Relaxed structures from a DFT study of Nb on In's site in free-standing monolayer InSe

They can include metastable forms and reference structures, such as a clean host or a free molecule. Learned potentials proposed many of the starting structures, and made any amorphous part.

A slab (In71NbSe72, net moment 2 μB), relaxed in HSE06:
144
Lattice="24.2335 0 0 -12.1167 20.9868 0 0 0 21" pbc="T T F"
Se 4.04 2.333 7.821
Se 8.076 2.33 7.834
Se 12.116 2.329 7.842
Se 16.152 2.329 7.847
Se 20.187 2.33 7.843
Se -2.022 5.829 7.828
Se 2.012 5.83 7.824
Se 6.056 5.83 7.835
Se 10.095 5.829 7.84
Se 14.134 5.827 7.846
Se 18.171 5.826 7.846
Se -4.044 9.324 7.843
Se -0.004 9.327 7.839
Se 4.036 9.326 7.84
Se 8.076 9.329 7.843
Se 12.113 9.327 7.847
Se 16.151 9.325 7.845
Se -6.064 12.823 7.843
Se -2.023 12.823 7.842
Se 2.018 12.825 7.845
Se 6.055 12.826 7.85
Se 10.093 12.824 7.849
Se 14.131 12.823 7.847
Se -8.08 16.321 7.829
Se -4.042 16.32 7.839
Se -0.001 16.321 7.844
Se 8.073 16.322 7.847
Se 12.111 16.317 7.843
Se -6.062 19.814 7.824
Se -2.023 19.819 7.84
Se 2.019 19.818 7.849
Se 6.055 19.817 7.846
Se -0.006 2.247 7.898
Se 4.036 16.321 7.851
Se -10.174 19.858 7.899
Se 10.158 19.855 7.9
In 12.113 -0.002 9.096
In 16.155 -0.002 9.102
In -2.004 3.489 9.067
In 1.999 3.486 9.052
In 6.052 3.494 9.081
In 10.094 3.495 9.091
In 14.133 3.495 9.1
In 18.173 3.494 9.099
In -0.005 6.991 9.085
In 4.031 6.989 9.086
In 8.074 6.994 9.091
In 12.113 6.994 9.097
In 16.153 6.994 9.1
In 20.195 6.989 9.092
In -2.024 10.491 9.094
In 2.016 10.491 9.094
In 6.055 10.491 9.097
In 10.094 10.492 9.101
In 14.133 10.492 9.1
In 18.171 10.491 9.097
In -4.043 13.989 9.094
In -0.004 13.989 9.097
In 4.035 13.99 9.103
In 8.076 13.992 9.104
In 12.113 13.992 9.1
In 16.15 13.995 9.093
In -10.098 17.507 9.067
In -6.065 17.487 9.086
In -2.023 17.487 9.093
In 2.016 17.487 9.103
In 6.057 17.488 9.103
In 10.094 17.51 9.074
In -8.098 20.975 9.052
In -4.049 20.984 9.085
In 8.095 20.973 9.073
In 12.107 20.982 9.421
In 4.064 0.022 11.85
In 2.05 3.508 11.85
In 20.165 0.013 11.869
In 6.064 3.501 11.88
In 10.096 3.496 11.89
In 14.132 3.495 11.899
In 18.163 3.498 11.898
In 22.181 3.51 11.864
In -0.005 6.99 11.886
In 4.034 6.994 11.886
In 8.076 6.996 11.891
In 12.113 6.994 11.897
In 16.151 6.994 11.899
In 20.191 6.994 11.892
In -2.023 10.491 11.893
In 2.015 10.492 11.893
In 6.055 10.492 11.897
In 10.093 10.492 11.9
In 14.133 10.49 11.9
In 18.171 10.491 11.896
In -4.043 13.989 11.893
In -0.004 13.989 11.896
In 4.035 13.991 11.903
In 8.073 13.988 11.904
In 12.111 13.982 11.9
In 16.153 13.989 11.893
In -6.066 17.488 11.886
In -2.023 17.486 11.892
In 2.018 17.486 11.902
In 6.058 17.488 11.904
In 10.094 17.457 11.87
In 14.13 17.454 11.864
In -4.043 20.984 11.885
In -0.003 20.984 11.896
In 4.033 20.985 11.903
Nb 12.108 20.982 12.31
Se 4.042 2.334 13.138
Se 8.075 2.329 13.14
Se 12.111 2.329 13.149
Se 20.188 2.331 13.148
Se -2.023 5.827 13.147
Se 2.016 5.822 13.139
Se 6.055 5.828 13.14
Se 10.092 5.826 13.147
Se -4.042 9.325 13.148
Se -0.003 9.321 13.143
Se 4.034 9.322 13.145
Se -6.062 12.824 13.148
Se -2.024 12.823 13.148
Se -8.082 16.321 13.148
Se -4.046 16.324 13.143
Se 12.113 16.318 13.15
Se -6.066 19.822 13.139
Se -2.026 19.819 13.144
Se 16.149 2.33 13.157
Se 0.001 2.373 13.163
Se 14.132 5.827 13.152
Se 18.173 5.83 13.151
Se 8.073 9.324 13.15
Se 12.113 9.324 13.153
Se 16.153 9.326 13.153
Se 2.015 12.822 13.151
Se 6.053 12.822 13.156
Se 10.092 12.821 13.158
Se 14.135 12.823 13.152
Se -0.005 16.321 13.151
Se 4.037 16.322 13.159
Se 8.08 16.321 13.158
Se -10.062 19.801 13.162
Se 2.014 19.818 13.155
Se 6.058 19.824 13.157
Se 10.053 19.796 13.179

A slab (In71NbSe72, net moment 2 μB), relaxed in HSE06:
144
Lattice="24.2335 0 0 -12.1167 20.9868 0 0 0 21" pbc="T T F"
Se 4.042 2.334 7.833
Se 8.079 2.332 7.838
Se 12.118 2.332 7.839
Se 16.156 2.332 7.841
Se 20.192 2.334 7.836
Se -2.017 5.832 7.831
Se 2.017 5.832 7.83
Se 6.059 5.83 7.838
Se 10.098 5.829 7.838
Se 14.137 5.829 7.84
Se 18.176 5.83 7.841
Se -4.038 9.327 7.842
Se 0 9.328 7.842
Se 4.039 9.327 7.84
Se 8.078 9.328 7.837
Se 12.118 9.328 7.838
Se 16.157 9.327 7.839
Se -6.058 12.825 7.841
Se -2.019 12.825 7.842
Se 2.02 12.825 7.841
Se 6.059 12.826 7.84
Se 10.098 12.825 7.838
Se 14.137 12.825 7.838
Se -8.074 16.324 7.829
Se -4.038 16.323 7.841
Se 0.001 16.323 7.842
Se 4.039 16.323 7.842
Se 8.075 16.324 7.83
Se 12.117 16.319 7.833
Se -6.057 19.818 7.829
Se -2.019 19.821 7.84
Se 2.021 19.821 7.842
Se 6.058 19.818 7.831
Se 0 2.253 7.901
Se -10.166 19.861 7.9
Se 10.166 19.861 7.901
In 8.073 -0.001 9.089
In 12.117 0.001 9.093
In 16.161 -0.001 9.092
In -2 3.489 9.065
In 2.002 3.489 9.063
In 6.056 3.496 9.088
In 10.097 3.497 9.091
In 14.137 3.497 9.093
In 18.178 3.496 9.093
In -4.035 6.992 9.092
In 0.001 6.992 9.09
In 4.036 6.991 9.089
In 8.078 6.996 9.09
In 12.117 6.996 9.092
In 16.156 6.996 9.093
In -6.058 10.493 9.094
In -2.019 10.493 9.095
In 2.02 10.493 9.094
In 6.059 10.493 9.092
In 10.098 10.494 9.091
In 14.137 10.494 9.092
In -8.079 13.996 9.089
In -4.039 13.991 9.094
In 0 13.991 9.095
In 4.04 13.991 9.094
In 8.08 13.996 9.089
In 12.117 13.994 9.089
In -10.095 17.51 9.062
In -6.061 17.491 9.088
In -2.019 17.49 9.094
In 2.02 17.489 9.095
In 6.062 17.491 9.09
In 10.096 17.509 9.063
In -8.094 20.975 9.062
In 8.095 20.975 9.065
In 0 0 9.425
In 4.067 0.019 11.859
In 8.08 -0.001 11.889
In 12.118 0 11.892
In 16.156 -0.001 11.892
In 20.167 0.018 11.862
In 2.049 3.513 11.86
In 6.066 3.502 11.887
In 10.099 3.498 11.89
In 14.135 3.498 11.892
In 18.169 3.502 11.891
In 22.185 3.513 11.862
In -4.038 6.997 11.892
In 0 6.991 11.89
In 4.039 6.997 11.889
In 8.079 6.997 11.89
In 12.117 6.996 11.891
In 16.155 6.997 11.892
In -6.058 10.493 11.893
In -2.019 10.494 11.894
In 2.02 10.494 11.893
In 6.059 10.493 11.891
In 10.097 10.492 11.89
In 14.137 10.492 11.891
In -8.076 13.991 11.889
In -4.038 13.991 11.893
In 0.001 13.991 11.895
In 4.039 13.992 11.893
In 8.077 13.991 11.889
In 12.117 13.983 11.888
In -6.062 17.491 11.888
In -2.019 17.489 11.893
In 2.02 17.489 11.894
In 6.063 17.492 11.89
In 10.099 17.456 11.86
In 14.134 17.455 11.859
Nb 0 0 12.315
Se 4.044 2.335 13.142
Se 8.08 2.331 13.144
Se 12.117 2.332 13.146
Se 16.154 2.331 13.147
Se 20.191 2.334 13.145
Se -2.02 5.827 13.148
Se 2.022 5.827 13.146
Se 6.06 5.832 13.144
Se 10.098 5.83 13.144
Se 14.136 5.83 13.146
Se 18.175 5.832 13.147
Se -4.039 9.327 13.147
Se 0.001 9.324 13.145
Se 4.04 9.327 13.145
Se 8.078 9.327 13.145
Se 12.117 9.328 13.144
Se 16.156 9.328 13.147
Se -6.059 12.826 13.146
Se -2.019 12.825 13.148
Se 2.02 12.825 13.148
Se 6.06 12.825 13.145
Se 10.096 12.824 13.144
Se 14.138 12.824 13.144
Se -8.081 16.323 13.146
Se -4.042 16.325 13.144
Se 0 16.323 13.148
Se 4.043 16.325 13.145
Se 8.081 16.323 13.146
Se 12.117 16.318 13.142
Se -6.059 19.824 13.145
Se -2.019 19.822 13.145
Se 2.02 19.821 13.147
Se 6.06 19.823 13.148
Se 0.001 2.379 13.171
Se -10.056 19.798 13.168
Se 10.058 19.797 13.171

A slab (In71NbSe72, charge -1, net moment 1 μB), relaxed in HSE06:
144
Lattice="24.2335 0 0 -12.1167 20.9868 0 0 0 21" pbc="T T F"
Se -8.013 16.295 7.395
Se 12.045 16.276 7.422
Se 12.119 9.317 7.546
Se -6.051 12.814 7.546
Se 10.061 12.796 7.54
Se 14.135 12.817 7.518
Se -4.019 16.329 7.54
Se 4.052 2.296 7.642
Se 8.101 2.341 7.562
Se 12.145 2.33 7.582
Se 16.19 2.318 7.61
Se 20.217 2.294 7.601
Se -2.001 5.802 7.583
Se 2.017 5.806 7.578
Se 6.051 5.82 7.574
Se 10.108 5.826 7.567
Se 14.158 5.818 7.576
Se 18.2 5.806 7.601
Se -4.033 9.31 7.583
Se -0.002 9.313 7.586
Se 4.026 9.308 7.585
Se 8.061 9.31 7.552
Se 16.169 9.314 7.556
Se -2.015 12.82 7.563
Se 2.014 12.821 7.581
Se 6.039 12.814 7.576
Se 0.009 16.328 7.583
Se 4.045 16.325 7.599
Se 8.066 16.321 7.575
Se -10.1 19.806 7.585
Se -6.054 19.849 7.604
Se -1.991 19.828 7.572
Se 2.062 19.823 7.605
Se 6.124 19.819 7.636
Se 0.035 2.174 7.762
Se 10.272 19.857 7.826
In 12.101 14.006 8.744
In 14.153 17.356 8.743
In 8.099 0.011 8.822
In -1.98 3.455 8.843
In 6.075 3.487 8.832
In 10.115 3.496 8.824
In 14.164 3.492 8.841
In -4.008 6.978 8.843
In 0.007 6.973 8.84
In 4.025 6.97 8.838
In 8.075 6.986 8.813
In 12.131 6.996 8.813
In 16.176 6.994 8.827
In -6.056 10.5 8.817
In -2.021 10.493 8.827
In 2.012 10.487 8.833
In 6.052 10.479 8.822
In 10.089 10.477 8.796
In 14.142 10.503 8.786
In -8.083 14.037 8.756
In -4.044 14 8.798
In -0.008 13.991 8.828
In 4.033 13.986 8.838
In 8.072 13.987 8.817
In 10.136 17.434 8.833
In -6.084 17.466 8.77
In -2.025 17.492 8.823
In 2.025 17.486 8.848
In 0.025 20.985 8.836
In 2.018 3.479 8.866
In 18.222 3.474 8.861
In 6.077 17.476 8.862
In -8.132 20.918 8.864
In 4.09 20.975 8.869
In 8.163 20.969 8.9
In -11.881 20.872 9.306
In 12.093 13.99 11.546
In 13.666 17.888 11.478
In 8.107 0.027 11.613
In 12.139 0 11.636
In 6.097 3.537 11.624
In 10.119 3.506 11.623
In 14.159 3.5 11.638
In 22.211 3.483 11.631
In -4.024 7.01 11.644
In -0.002 6.987 11.643
In 4.016 6.971 11.641
In 8.084 7.004 11.611
In 12.134 7.007 11.611
In 16.169 7.014 11.625
In -2.038 10.513 11.625
In 2.002 10.494 11.631
In 6.045 10.475 11.62
In 10.088 10.481 11.592
In 14.142 10.522 11.583
In -6.089 10.56 11.615
In -4.084 14.028 11.597
In -0.03 13.998 11.627
In 4.02 13.987 11.637
In 8.057 13.97 11.62
In -8.177 14.184 11.557
In 10.091 17.357 11.636
In -6.179 17.516 11.57
In -2.067 17.499 11.621
In 2.001 17.486 11.645
In 20.25 0.046 11.699
In 4.035 0.065 11.701
In 2.007 3.47 11.654
In 18.202 3.496 11.662
In 6.057 17.477 11.66
In 4.086 20.976 11.67
Nb -11.657 20.584 12.208
Se -0.027 2.149 12.719
Se -8.331 16.552 12.699
Se 12.127 9.343 12.845
Se 10.087 12.796 12.836
Se -6.15 12.924 12.808
Se 14.126 12.855 12.805
Se -4.121 16.36 12.836
Se -6.021 19.843 12.844
Se 10.244 19.769 12.779
Se 12.135 2.337 12.884
Se 16.17 2.334 12.906
Se 4.098 2.421 12.908
Se 8.108 2.352 12.885
Se -2.015 5.829 12.904
Se 2.002 5.819 12.915
Se 10.113 5.844 12.864
Se 14.148 5.841 12.876
Se 18.18 5.846 12.889
Se 6.076 5.861 12.886
Se -0.022 9.336 12.88
Se 4.022 9.318 12.877
Se 8.077 9.325 12.869
Se -4.07 9.366 12.869
Se 16.146 9.352 12.863
Se 1.991 12.828 12.883
Se 6.035 12.802 12.877
Se -2.065 12.851 12.867
Se 12.07 16.217 12.899
Se -0.04 16.331 12.878
Se 4.016 16.316 12.898
Se 8.032 16.274 12.921
Se -2.006 19.83 12.879
Se 2.038 19.82 12.898
Se 6.107 19.808 12.928
Se 20.208 2.359 12.964
Se -9.764 20.156 13.605

A slab (In71NbSe72, charge -1, net moment 3 μB), relaxed in HSE06:
144
Lattice="24.2335 0 0 -12.1167 20.9868 0 0 0 21" pbc="T T F"
Se 4.043 2.334 7.825
Se 8.078 2.332 7.832
Se 12.117 2.332 7.832
Se 16.156 2.332 7.832
Se 20.19 2.334 7.825
Se -2.017 5.832 7.823
Se 2.017 5.832 7.823
Se 6.058 5.83 7.832
Se 10.097 5.83 7.833
Se 14.136 5.83 7.834
Se 18.175 5.83 7.833
Se -4.039 9.326 7.835
Se 0 9.329 7.834
Se 4.039 9.326 7.834
Se 8.078 9.328 7.832
Se 12.117 9.328 7.834
Se 16.156 9.328 7.834
Se -6.059 12.826 7.836
Se -2.019 12.825 7.835
Se 2.019 12.825 7.834
Se 6.059 12.826 7.834
Se 10.097 12.825 7.833
Se 14.137 12.825 7.833
Se -8.074 16.324 7.823
Se -4.038 16.322 7.834
Se 0 16.323 7.834
Se 4.038 16.322 7.833
Se 8.074 16.324 7.822
Se 12.117 16.318 7.826
Se -6.058 19.818 7.822
Se -2.021 19.821 7.834
Se 2.02 19.821 7.834
Se 6.057 19.818 7.822
Se 0 2.255 7.884
Se -10.165 19.859 7.884
Se 10.164 19.859 7.884
In 8.071 -0.001 9.082
In 12.117 0 9.086
In 16.162 -0.001 9.082
In -2 3.487 9.055
In 1.999 3.487 9.055
In 6.055 3.496 9.083
In 10.097 3.497 9.085
In 14.137 3.497 9.086
In 18.179 3.496 9.083
In -4.035 6.99 9.084
In 0 6.993 9.081
In 4.035 6.991 9.083
In 8.077 6.996 9.085
In 12.117 6.996 9.087
In 16.157 6.996 9.086
In -6.058 10.493 9.088
In -2.019 10.493 9.088
In 2.02 10.493 9.087
In 6.059 10.493 9.086
In 10.097 10.494 9.086
In 14.137 10.494 9.087
In -8.08 13.997 9.084
In -4.039 13.991 9.088
In 0 13.991 9.088
In 4.039 13.991 9.086
In 8.08 13.997 9.083
In 12.117 13.995 9.085
In -10.096 17.512 9.054
In -6.06 17.49 9.08
In -2.02 17.489 9.087
In 2.02 17.489 9.086
In 6.061 17.49 9.08
In 10.096 17.512 9.054
In -8.098 20.974 9.053
In 8.097 20.974 9.054
In 0 0 9.407
In 4.061 0.017 11.855
In 8.078 0 11.885
In 12.117 0.001 11.888
In 16.155 0 11.885
In 20.174 0.016 11.855
In 2.042 3.507 11.856
In 6.065 3.502 11.884
In 10.099 3.497 11.887
In 14.135 3.498 11.887
In 18.169 3.502 11.885
In 22.192 3.507 11.856
In -4.038 6.996 11.886
In 0 6.99 11.884
In 4.039 6.996 11.885
In 8.078 6.997 11.887
In 12.117 6.996 11.888
In 16.156 6.997 11.888
In -6.059 10.493 11.89
In -2.019 10.493 11.89
In 2.019 10.493 11.889
In 6.059 10.493 11.888
In 10.096 10.492 11.888
In 14.137 10.493 11.889
In -8.077 13.991 11.886
In -4.039 13.992 11.89
In 0 13.991 11.89
In 4.039 13.992 11.888
In 8.078 13.991 11.885
In 12.117 13.984 11.886
In -6.063 17.492 11.883
In -2.02 17.489 11.889
In 2.02 17.489 11.888
In 6.064 17.492 11.883
In 10.101 17.464 11.856
In 14.133 17.463 11.856
Nb 0 0 12.304
Se 4.043 2.334 13.136
Se 8.079 2.331 13.141
Se 12.117 2.332 13.143
Se 16.154 2.331 13.141
Se 20.191 2.334 13.136
Se -2.021 5.825 13.14
Se 2.022 5.825 13.14
Se 6.058 5.832 13.141
Se 10.097 5.83 13.141
Se 14.136 5.829 13.142
Se 18.176 5.831 13.142
Se -4.039 9.326 13.143
Se 0 9.322 13.14
Se 4.039 9.327 13.141
Se 8.078 9.327 13.143
Se 12.117 9.328 13.142
Se 16.156 9.327 13.144
Se -6.059 12.826 13.143
Se -2.019 12.825 13.144
Se 2.02 12.825 13.143
Se 6.059 12.826 13.141
Se 10.095 12.824 13.142
Se 14.138 12.825 13.143
Se -8.083 16.324 13.14
Se -4.044 16.326 13.14
Se 0 16.324 13.143
Se 4.044 16.326 13.139
Se 8.083 16.324 13.14
Se 12.117 16.319 13.136
Se -6.061 19.825 13.14
Se -2.02 19.822 13.141
Se 2.02 19.822 13.141
Se 6.061 19.825 13.139
Se 0.001 2.37 13.178
Se -10.064 19.803 13.176
Se 10.064 19.802 13.177

A slab (In71NbSe72, charge -1, net moment 3 μB), relaxed in HSE06:
144
Lattice="24.2335 0 0 -12.1167 20.9868 0 0 0 21" pbc="T T F"
Se 4.039 2.332 7.674
Se 8.077 2.332 7.685
Se 12.121 2.334 7.681
Se 16.164 2.337 7.684
Se 20.205 2.319 7.719
Se -2.013 5.82 7.693
Se 2.016 5.821 7.688
Se 6.058 5.829 7.685
Se 10.101 5.832 7.681
Se 14.143 5.833 7.686
Se 18.184 5.825 7.698
Se -4.037 9.323 7.696
Se 0.001 9.322 7.694
Se 4.038 9.324 7.684
Se 8.082 9.329 7.681
Se 12.123 9.332 7.686
Se 16.16 9.33 7.691
Se -6.061 12.829 7.696
Se -2.02 12.825 7.69
Se 2.02 12.824 7.688
Se 6.059 12.826 7.679
Se 10.105 12.83 7.684
Se 14.137 12.835 7.698
Se -8.083 16.333 7.693
Se -4.043 16.326 7.694
Se -0.001 16.324 7.688
Se 4.041 16.324 7.686
Se 8.084 16.331 7.7
Se 12.111 16.338 7.719
Se -6.067 19.822 7.688
Se -2.023 19.822 7.684
Se 2.021 19.821 7.679
Se 6.068 19.822 7.7
Se 10.165 19.86 7.721
Se -0.003 2.24 7.769
Se -10.178 19.864 7.769
In 12.117 -0.002 8.932
In 16.164 0.001 8.934
In 1.994 3.465 8.938
In 6.041 3.487 8.936
In 10.095 3.496 8.933
In 14.144 3.496 8.935
In -4.021 6.983 8.949
In 0.003 6.98 8.949
In 4.029 6.984 8.939
In 8.075 6.994 8.933
In 12.12 6.998 8.935
In 16.166 6.994 8.942
In -6.054 10.496 8.946
In -2.016 10.491 8.945
In 2.021 10.489 8.94
In 6.057 10.494 8.932
In 10.1 10.501 8.935
In 14.141 10.503 8.942
In -8.08 14.012 8.949
In -4.04 13.995 8.945
In 0.001 13.991 8.94
In 4.043 13.993 8.937
In 8.083 13.997 8.934
In -6.07 17.499 8.949
In -2.022 17.492 8.94
In 2.023 17.491 8.937
In 6.064 17.492 8.948
In 10.096 17.558 8.948
In -8.119 20.981 8.937
In -4.054 20.984 8.939
In 8.137 20.952 8.948
In -1.98 3.474 8.957
In 18.192 3.486 8.952
In 12.115 14.012 8.952
In -10.098 17.535 8.957
In 12.107 20.981 9.388
In 4.021 0.013 11.735
In 12.116 -0.001 11.73
In 16.15 0.003 11.73
In 2.021 3.475 11.735
In 6.051 3.493 11.735
In 10.098 3.497 11.73
In 14.143 3.498 11.733
In 18.187 3.495 11.749
In -4.02 6.986 11.749
In 4.031 6.992 11.738
In 8.078 6.996 11.73
In 12.121 6.998 11.733
In 16.165 6.997 11.74
In -6.053 10.496 11.744
In -2.015 10.492 11.743
In 2.022 10.491 11.739
In 6.057 10.493 11.73
In 10.101 10.499 11.733
In 14.142 10.501 11.74
In -8.077 14.012 11.749
In -4.038 13.995 11.743
In 0.002 13.992 11.739
In 4.043 13.994 11.736
In 8.078 13.985 11.729
In 12.12 14.003 11.749
In -2.02 17.492 11.739
In 2.025 17.491 11.736
In 6.071 17.496 11.746
In -4.046 20.982 11.738
In 20.24 0.002 11.754
In -1.984 3.473 11.754
In 0.008 6.982 11.751
In -10.101 17.531 11.754
In -6.066 17.502 11.75
In 10.122 17.527 11.754
Nb 11.811 20.81 12.228
Se 0.029 2.296 12.973
Se 4.053 2.34 13.005
Se 8.084 2.335 12.984
Se 12.119 2.333 12.983
Se 16.152 2.334 12.992
Se 20.195 2.341 13.009
Se -2.012 5.829 13.01
Se 2.03 5.837 13.001
Se 6.064 5.834 12.984
Se 10.101 5.832 12.983
Se 14.138 5.832 12.987
Se 18.178 5.834 12.998
Se -4.035 9.328 12.996
Se 0.004 9.33 12.993
Se 4.044 9.33 12.989
Se 8.08 9.329 12.983
Se 12.12 9.328 12.987
Se 16.159 9.329 12.994
Se -6.056 12.828 12.995
Se -2.016 12.827 12.994
Se 2.022 12.827 12.989
Se 6.057 12.818 12.988
Se 10.097 12.821 12.992
Se 14.142 12.825 12.998
Se -8.074 16.329 13.01
Se -4.035 16.325 12.993
Se 0.003 16.324 12.989
Se 4.039 16.323 12.991
Se 8.081 16.299 12.977
Se 12.125 16.319 13.009
Se -6.047 19.826 13.001
Se -2.014 19.824 12.989
Se 2.013 19.823 12.988
Se 6.039 19.836 12.977
Se -10.113 19.864 12.974
Se 9.82 19.661 13.326

A slab (In71NbSe72, charge -2, net moment 2 μB), relaxed in HSE06:
144
Lattice="24.2335 0 0 -12.1167 20.9868 0 0 0 21" pbc="T T F"
Se 4.036 2.33 7.659
Se 8.073 2.33 7.671
Se 12.118 2.333 7.667
Se 16.162 2.336 7.668
Se 20.204 2.318 7.704
Se -2.015 5.818 7.676
Se 2.013 5.817 7.673
Se 6.055 5.827 7.671
Se 10.098 5.83 7.666
Se 14.14 5.831 7.67
Se 18.182 5.823 7.682
Se -4.039 9.321 7.681
Se -0.001 9.321 7.678
Se 4.036 9.321 7.671
Se 8.079 9.328 7.667
Se 12.12 9.33 7.67
Se 16.158 9.329 7.675
Se -6.064 12.829 7.681
Se -2.022 12.824 7.675
Se 2.019 12.824 7.673
Se 6.058 12.825 7.664
Se 10.104 12.829 7.668
Se 14.134 12.835 7.682
Se -8.086 16.333 7.676
Se -4.045 16.326 7.678
Se -0.002 16.323 7.673
Se 4.04 16.324 7.669
Se 8.083 16.33 7.685
Se 12.109 16.338 7.704
Se -6.073 19.822 7.674
Se -2.026 19.822 7.671
Se 2.02 19.821 7.664
Se 6.067 19.822 7.684
Se 10.164 19.86 7.701
Se -0.006 2.236 7.75
Se -10.184 19.864 7.751
In 12.115 -0.002 8.917
In 16.163 0.001 8.918
In -1.981 3.472 8.94
In 1.989 3.461 8.922
In 6.037 3.486 8.921
In 10.093 3.495 8.919
In 14.143 3.495 8.92
In 18.19 3.484 8.937
In -4.023 6.981 8.933
In 0 6.979 8.932
In 4.026 6.981 8.925
In 8.073 6.993 8.919
In 12.118 6.996 8.92
In 16.164 6.993 8.927
In -6.056 10.495 8.93
In -2.018 10.49 8.929
In 2.019 10.488 8.925
In 6.056 10.493 8.917
In 10.098 10.5 8.92
In 14.138 10.502 8.927
In -8.083 14.012 8.933
In -4.042 13.995 8.929
In -0.001 13.991 8.925
In 4.042 13.993 8.921
In 8.082 13.997 8.918
In 12.112 14.011 8.937
In -10.101 17.535 8.941
In -6.073 17.497 8.932
In -2.024 17.491 8.925
In 2.023 17.491 8.921
In 6.062 17.491 8.93
In 10.095 17.558 8.933
In -8.125 20.98 8.923
In -4.058 20.983 8.924
In 8.137 20.95 8.934
In 12.1 20.977 9.37
In 4.008 0.012 11.723
In 12.114 -0.001 11.719
In 16.151 0.004 11.715
In 20.255 0.005 11.744
In -1.985 3.466 11.739
In 2.014 3.465 11.723
In 6.048 3.492 11.723
In 10.095 3.496 11.72
In 14.14 3.497 11.722
In 18.185 3.496 11.737
In -4.023 6.983 11.736
In 0.005 6.979 11.736
In 4.028 6.987 11.727
In 8.075 6.995 11.72
In 12.118 6.996 11.721
In 16.163 6.997 11.729
In -6.055 10.495 11.732
In -2.017 10.491 11.731
In 2.02 10.49 11.727
In 6.056 10.492 11.719
In 10.098 10.497 11.722
In 14.141 10.499 11.729
In -8.081 14.012 11.736
In -4.04 13.995 11.731
In 0 13.991 11.727
In 4.043 13.995 11.724
In 8.079 13.985 11.715
In 12.12 14 11.737
In -10.108 17.535 11.739
In -6.07 17.501 11.736
In -2.022 17.492 11.727
In 2.024 17.491 11.724
In 6.073 17.498 11.731
In 10.132 17.538 11.744
In -4.052 20.982 11.726
Nb 11.792 20.799 12.211
Se 0.022 2.281 12.963
Se 4.049 2.338 12.994
Se 8.08 2.333 12.974
Se 12.117 2.333 12.973
Se 16.151 2.333 12.981
Se 20.194 2.344 12.997
Se -2.014 5.824 12.995
Se 2.025 5.827 12.986
Se 6.061 5.831 12.974
Se 10.098 5.83 12.973
Se 14.136 5.831 12.975
Se 18.176 5.835 12.987
Se -4.037 9.326 12.983
Se 0.003 9.326 12.981
Se 4.042 9.327 12.977
Se 8.079 9.327 12.973
Se 12.118 9.327 12.975
Se 16.157 9.328 12.984
Se -6.059 12.828 12.983
Se -2.018 12.826 12.982
Se 2.022 12.826 12.977
Se 6.058 12.819 12.975
Se 10.096 12.82 12.981
Se 14.141 12.824 12.987
Se -8.081 16.331 12.995
Se -4.039 16.326 12.981
Se 0.002 16.325 12.977
Se 4.042 16.325 12.978
Se 8.088 16.303 12.959
Se 12.126 16.316 12.997
Se -6.057 19.827 12.986
Se -2.019 19.824 12.977
Se 2.014 19.824 12.975
Se 6.046 19.84 12.959
Se -10.131 19.866 12.964
Se 9.822 19.661 13.341
